Computed values

* CsBr3 (Pnma), (010) surface, 16.4 Å film: DFT (PBEsol) E_surf 0.07 J/m²
* potassium strontium chromium oxide (K2SrCr2O8) (R-3m), neutral V(Sr) defect, 52-atom cell, from the pure elements: optB88-vdW (remark: doubtful: it includes the strain energy of another functional's geometry) defect formation energy 11.32 eV